DFT results

C54-TiSi2(111) contact on Si(001) with Al_Si at the interface, 1.12 × 10¹⁴ atoms per square centimeter; HSE06 hybrid DFT (remark: the reference site may not be converged; an idealized interface; the same calculation in r2SCAN failed its lab check); interface segregation energy E_seg with respect to bulk Si: -1.50 eV; difference in dopant formation energy, interface minus bulk C54-TiSi2: -0.77 eV; ΔE_part (C54-TiSi2 − Si): -0.73 eV
In0.5Al0.5P on In0.5Ga0.5P(001) with Cu incorporated interstitially at the interface, 1.55 × 10¹⁴ atoms per square centimeter; r2SCAN meta-GGA; energy to transfer the dopant from the In0.5Ga0.5P interior to the interface: -0.13 eV; energy to transfer the dopant from the In0.5Al0.5P interior to the interface: 0.01 eV; impurity energy difference (In0.5Al0.5P bulk minus In0.5Ga0.5P bulk): -0.15 eV
Nb impurity at the Ni site of the NiSi(010)/Si(001) heterointerface, 1.69 × 10¹⁴ atoms per square centimeter; r2SCAN meta-GGA (remark: a lone dopant may differ; an idealized interface; this method failed its lab check); energy to transfer the dopant from the NiSi interior to the interface: -1.03 eV; n-SBH shift relative to the undoped interface: 0.02 eV
Sc in place of Ni at the interface of NiSi(001) on Si(001), 1.12×10¹⁴ per cm²; r2SCAN meta-GGA (remark: another sort of site lies lower; a nearly equal site gives another shift; the contact is strongly strained; an idealized interface; this method failed its lab check); energy to transfer the dopant from the NiSi interior to the interface: -2.32 eV
Al in place of Ge or Si at the interface of Si0.5Ge0.5 on Si(111), 0.65×10¹⁴ per cm²; r2SCAN meta-GGA (remark: the alloy is an ordered stand-in); interface segregation energy E_seg with respect to bulk Si: -0.27 eV; energy to transfer the dopant from the Si0.5Ge0.5 interior to the interface: 0.07 eV
Pt in place of Co at the interface of CoSi2(110) on Si(110), 0.8×10¹⁴ per cm²; r2SCAN meta-GGA (remark: the contact is strongly strained; an idealized interface; this method failed its lab check); energy to transfer the dopant from the CoSi2 interior to the interface: -0.11 eV
Si0.5Ge0.5/Si(001) heterostructure with an interfacial Ge or Si atom replaced by N, 1.69 × 10¹⁴ atoms per square centimeter; HSE06 hybrid DFT (remark: another sort of site lies lower; the alloy is an ordered stand-in); interface segregation energy E_seg with respect to bulk Si: -0.15 eV; energy to transfer the dopant from the Si0.5Ge0.5 interior to the interface: -0.32 eV; site energy inside Si0.5Ge0.5 with respect to that inside Si: 0.17 eV; band line-up shift (Si0.5Ge0.5 minus Si): 0.03 eV
Se_Si substitutional impurity at the MoSi2(001)∥Si(110) interface, 0.8 × 10¹⁴ atoms per square centimeter; r2SCAN meta-GGA (remark: the contact is strongly strained; the reference site may not be converged; an idealized interface; this method failed its lab check); interface segregation energy E_seg with respect to bulk Si: -1.45 eV; energy to transfer the dopant from the MoSi2 interior to the interface: -1.58 eV
TiN(111)/GaN(10-10) contact with Te_N at the interface, 3.03 × 10¹⁴ atoms per square centimeter; HSE06 hybrid DFT (remark: the contact is strongly strained; the reference site may not be converged; a lone dopant may differ; an idealized interface; the same calculation in r2SCAN failed its lab check on Si and Ge); energy to transfer the dopant from the GaN interior to the interface: -3.84 eV; energy to transfer the dopant from the TiN interior to the interface: -4.76 eV; impurity energy difference (TiN bulk minus GaN bulk): 0.92 eV
Pd impurity at the Ti site of the TiSi(010)/Si(110) heterointerface, 1.59 × 10¹⁴ atoms per square centimeter; r2SCAN meta-GGA (remark: another sort of site lies lower; a nearly equal site gives another shift; the contact is strongly strained; an idealized interface; this method failed its lab check); energy to transfer the dopant from the TiSi interior to the interface: -0.75 eV
Sb_N at the Pt(001)/GaN(0001) interface, 1.42 × 10¹⁴ atoms per square centimeter; HSE06 hybrid DFT (remark: a nearly equal site gives another shift; the reference site may not be converged; a lone dopant may differ; an idealized interface; the same calculation in r2SCAN failed its lab check on Si and Ge); energy to transfer the dopant from the GaN interior to the interface: -5.08 eV
Sn in place of Si at the interface of NiSi2(111) on Si(111), type B, 0.49×10¹⁴ per cm²; r2SCAN meta-GGA (remark: an idealized interface; this method failed its lab check); interface segregation energy E_seg with respect to bulk Si: -0.15 eV; energy to transfer the dopant from the NiSi2 interior to the interface: -0.77 eV; n-SBH shift relative to the undoped interface: -0.02 eV
NiSi2(110)/Si(110) interface with Ge substituted for Si, 1.59 × 10¹⁴ atoms per square centimeter; HSE06 hybrid DFT (remark: an idealized interface; the same calculation in r2SCAN failed its lab check); interface segregation energy E_seg with respect to bulk Si: -0.02 eV; energy to transfer the dopant from the NiSi2 interior to the interface: -0.38 eV; site energy inside NiSi2 with respect to that inside Si: 0.37 eV; n-SBH shift relative to the undoped interface: 0.00 eV
interfacial Ge occupying Al or Ga lattice sites in the Al0.25Ga0.75N/GaN(0001) heterostructure, 2.85 × 10¹⁴ atoms per square centimeter; r2SCAN meta-GGA; energy to transfer the dopant from the GaN interior to the interface: 0.04 eV; energy to transfer the dopant from the Al0.25Ga0.75N interior to the interface: -0.03 eV; impurity energy difference (Al0.25Ga0.75N bulk minus GaN bulk): 0.07 eV
F impurity on the O site at the Au(001)/β-Ga2O3(100) interface, 0.71 × 10¹⁴ atoms per square centimeter; r2SCAN meta-GGA (remark: an idealized interface; this method failed its lab check on Si and Ge); segregation energy from bulk β-Ga2O3: -0.35 eV; n-SBH shift relative to the undoped interface: -0.01 eV
Ni impurity at the Mo site of the MoSi2(110)/Si(001) heterointerface, 1.12 × 10¹⁴ atoms per square centimeter; r2SCAN meta-GGA (remark: another sort of site lies lower; an idealized interface; this method failed its lab check); energy to transfer the dopant from the MoSi2 interior to the interface: -1.21 eV; n-SBH shift relative to the undoped interface: 0.08 eV